r2SCAN predicts that an In atom (bonded to 6 O; to 5 O without the defect; 2.73 Å from the defect) at an O vacancy holding two H (charge 0; as one H on metal and a hydroxyl; the missing O was bonded to 3 In; nearest metals In at 2.0 Å, In at 2.1 Å, In at 2.3 Å, Zn at 3.0 Å and Zn at 3.2 Å) in amorphous InGaZnO4 (remark: not checked against measurements; a learned potential made the glass; it may ionize in a larger cell; includes a lasting rearrangement of the glass; with the core hole its sign may differ) has an initial-state ΔBE(In 1s) vs. the In mean in the defect-free film of 0.33 eV and a ΔE_B(In 1s, initial state) with respect to the same site in the defect-free cell of 0.18 eV.
r²SCAN+rVV10 gives the reaction SiHCl3(g) → SiHCl2* + Cl* (dissociative adsorption) at the two atoms of one dimer (bare Si and bare Si) on otherwise Cl-passivated Si(001)-2×1 surface (2.36 nm² cell) a d_Si-Si (new bond, final state) of 2.36 angstrom and a r(Cl-Si), bond formed, in the product geometry of 2.07 angstrom.
rev-vdW-DF2 predicts that an ordered monolayer of the silanetriol C8H20O3Si (O-H* + R-Si(OH)3 → O-Si(OH)2R* + H2O, R = octyl) on α-quartz SiO2(0001) with 9.7 geminal silanols per nm² (3.25 molecules per nm², 2 per cell) (remark: the silanes aren't cross-linked) has a N_gauche in the tails of 0 per cell, an average number of bonds formed with the substrate of 1 per molecule and an average Si–O bond length (molecule–surface) of 1.69 angstrom.
HSE06 gives a silicon-for-hafnium substitution in monoclinic hafnia (in its lowest form at each charge) (remark: not checked against measurements) an algebraically smallest eigenvalue of P_ij, the elastic dipole tensor, in the 0 charge state (positive if the crystal expands) of -17.2 eV, a P_2 (q = 0), elastic dipole tensor eigenvalue with P_1 ≤ P_2 ≤ P_3 (positive for expansion) of 3.2 eV and a highest principal component of the elastic dipole tensor, P_max (charge state 0, positive for expansion of the host) of 6.3 eV.
RPBE//rev-vdW-DF2 gives CCCHCHCHCO adsorbed on Cu(111) (remark: the same calculation in rev-vdW-DF2 missed its lab check) an E_f [CH4(g)/H2O(g)/H2(g) reference] of 11.13 eV.
r²SCAN+rVV10//rev-vdW-DF2 predicts that the reaction SiH4* → SiH3* + H* on Ru(0001) precovered with 11.8 Si per nm² (1.02 nm² cell) (remark: the same calculation in rev-vdW-DF2 missed its lab check on clean surfaces' barriers; an adsorbed state may be short-lived; the layer has a lower arrangement that the search missed) has an activation energy (E_a) relative to the adsorbed reactant state of 0.15 eV.
rev-vdW-DF2 gives the dissociation of adsorbed HN(CH3)2 into adsorbed CH3NHCH2 and H on Mo(110) (remark: not checked against measurements) a reaction energy with each species adsorbed separately of -0.66 eV.